rev-vdW-DF2 gives monoclinic AsP$_5$ (Cm) (remark: doubtful: the gap is so narrow that the bands may be inverted) a reciprocal of the direction-averaged inverse hole effective mass of 0.423 m₀.
WC gives monoclinic MgCdZn$_4$O$_6$ (C2/m) a reciprocal of the direction-averaged inverse hole effective mass of 0.997 m₀.
SOGGA gives TiRuO3 (P21/m) (remark: doubtful) a reciprocal of the direction-averaged inverse hole effective mass of 6.300 m₀.
r2SCAN gives orthorhombic Y$_3$BiO$_4$Se$_2$ (Amm2) a reciprocal of the direction-averaged inverse hole effective mass of 0.683 m₀ and an energy of mixing ΔE$_{mix}$ (reference states: Bi$_2$O$_2$Se and Y$_2$O$_2$Se, both in space group I4/mmm) of 3.433 meV per atom.
HSE12s gives IrGeSe (P21) (remark: doubtful) a reciprocal of the direction-averaged inverse hole effective mass of 0.491 m₀.
r2SCAN gives Cd2GeSe4 (I-42m) a reciprocal of the direction-averaged inverse hole effective mass of 0.761 m₀.
r2SCAN gives orthorhombic Mg$_4$Cd$_5$HgTe$_{10}$ (C222) a reciprocal of the direction-averaged inverse hole effective mass of 0.312 m₀ and an energy of mixing ΔE$_{mix}$ (reference states: Mg$_2$Cd$_3$Te$_5$ and Mg$_2$Hg$_3$Te$_5$, both in space group I$\bar{4}$m2) of 0.966 meV per atom.
SOGGA gives tetragonal ZnGeN$_2$ (I$\bar{4}$2d) a reciprocal of the direction-averaged inverse hole effective mass of 0.406 m₀.
r2SCAN gives K2CuAgHf2S6 (Amm2) (remark: doubtful) a reciprocal of the direction-averaged inverse hole effective mass of 0.636 m₀.
BEEF-vdW predicts that Cd2Zn3S2Se3 (R3m) has a reciprocal of the direction-averaged inverse hole effective mass of 0.340 m₀.
rSCAN gives orthorhombic Mg$_2$Cd$_2$S$_3$Se (Amm2) a reciprocal of the direction-averaged inverse hole effective mass of 0.518 m₀.
r2SCAN gives Ba2HgPSb (P21/m) a reciprocal of the direction-averaged inverse hole effective mass of 0.156 m₀.
HLE17 gives AlInSi2S6 (P312) a reciprocal of the direction-averaged inverse hole effective mass of 2.746 m₀.
PBEsol predicts that monoclinic MgSe (Cm) has a reciprocal of the direction-averaged inverse hole effective mass of 0.554 m₀.
rVV10 predicts that a 2D sheet of orthorhombic MgSn$_2$O$_3$ (Pmmn) (N = 2 layers) has a reciprocal of the direction-averaged inverse hole effective mass of 0.681 m₀.
rMS-RPBEl predicts that a 2D sheet of CdI2-type SiS$_2$ (P$\bar{3}$m1) (layer number N = 1) has a reciprocal of the direction-averaged inverse hole effective mass of 0.338 m₀.
r2SCAN+rVV10 gives monoclinic HfPt$_2$S$_3$Se$_3$ (Cm) a reciprocal of the direction-averaged inverse hole effective mass of 0.353 m₀.
PBEsol predicts that triclinic InAl$_3$Sb$_3$As (P1) has a reciprocal of the direction-averaged inverse hole effective mass of 0.139 m₀ and an energy of mixing ΔE$_{mix}$ (reference states: InAl$_3$Sb$_4$ and InAl$_3$As$_4$, both in space group Cm) of 17.07 meV per atom.
SCAN gives monoclinic Na$_3$LiMn$_2$Br$_4$Cl$_4$ (Pm) (remark: doubtful) a reciprocal of the direction-averaged inverse hole effective mass of 1.871 m₀.
HSE06 gives rhombohedral MgSn$_4$Te$_5$ (R$\bar{3}$m) (remark: doubtful: the gap is so narrow that the bands may be inverted) a reciprocal of the direction-averaged inverse hole effective mass of 0.068 m₀.
PBEsol predicts that monoclinic KLiCdO$_2$ (C2/m) (remark: doubtful) has a reciprocal of the direction-averaged inverse hole effective mass of 2.346 m₀.
N12 gives monoclinic Ga$_6$Te$_4$SeS (Cm) a reciprocal of the direction-averaged inverse hole effective mass of 0.488 m₀.
SCAN+rVV10 predicts that YTaIr2Sb2 (Pmn21) has a reciprocal of the direction-averaged inverse hole effective mass of 0.676 m₀.
r2SCAN+D3(BJ) predicts that a 2D sheet of monoclinic Sb$_2$STe$_2$ (Pm) (layer number N = 1) has a reciprocal of the direction-averaged inverse hole effective mass of 0.507 m₀.
MS0 predicts that BeTl2SiTe4 (I-42m) has a reciprocal of the direction-averaged inverse hole effective mass of 0.500 m₀.
mBEEF predicts that YLuGe2O7 (C2) has a reciprocal of the direction-averaged inverse hole effective mass of 2.265 m₀ and an energy of mixing ΔE$_{mix}$ (reference states: Lu$_2$Ge$_2$O$_7$ and Y$_2$Ge$_2$O$_7$, both in space group C2/m) of -3.585 meV per atom.
r2SCAN gives orthorhombic SbPS$_4$ (C222$_1$) a reciprocal of the direction-averaged inverse hole effective mass of 0.936 m₀.
r2SCAN predicts that monoclinic InGa$_3$V$_4$O$_{16}$ (C2) (remark: doubtful) has a reciprocal of the direction-averaged inverse hole effective mass of 1.190 m₀.
PBEsol gives cubic PbGa$_2$O$_4$ (Fd$\bar{3}$m) a reciprocal of the direction-averaged inverse hole effective mass of 1.526 m₀.
rVV10 gives a sheet of NiO2 (R-3m) (1 layer) a reciprocal of the direction-averaged inverse hole effective mass of 4.145 m₀.
r2SCAN+D3(BJ) gives monoclinic AsSeCl (C2/m) a reciprocal of the direction-averaged inverse hole effective mass of 0.774 m₀.
r2SCAN predicts that monoclinic Ca$_4$AlGa$_3$O$_{10}$ (C2) (remark: doubtful) has a reciprocal of the direction-averaged inverse hole effective mass of 1.327 m₀.